According to LDA, tetragonal (P42/nmc) Hf0.5Zr0.5O2 with Sr on 3.12% of the cation sites and compensating vacancies on 1.56% of the O sites (clamped to the polar phase's (001) plane at -1% biaxial strain, in its own lowest orientation, one quasi-random Zr16Hf15SrO63 cell) (remark: the same calculation in r2SCAN+rVV10 missed its lab check) has an energy above the polar Pca2_1 film of 27.4 meV per formula unit. At the r2SCAN+rVV10 level, the band of the bend of SiH bonded to two Si and Sn (the higher in wavenumber of 2 such; one mode per cell) at the reacting site after the step H* + H* → H2(g) (at neighbouring atoms of two dimers in one row (Si-H and Sn-H)) on H-covered Si(001)-2×1 (2.4 nm² cell) (remark: not checked against measurements; the product may have lower forms) shows an IR intensity per cell with the field normal to the surface of 0.0 km/mol. At the r²SCAN level, the O-Ge pair (O_C–Ge_Si) in 4H-silicon carbide (4H polytype, charge +2, on the C site with 4 Si at 1.88 to 1.90 Å and the Si site with 4 C at 1.89 to 1.90 Å, atom: Ge with 3 C at 1.90 Å and 1 O at 2.24 Å, part of the defect) shows a QTAIM atomic charge of Ge in the ground state of 1.53 e. At the HSE06 on r2SCAN+rVV10 geometries level, an unsupported (100) thin film of fluorite-structured CeO2 (Fm-3m) with 6 cation layers (clean film held at +2% biaxial lattice strain) (remark: not checked against measurements; the k-mesh can miss a band edge) shows an Eea relative to the bulk conduction-band edge (mean of both sides) of 4.83 eV.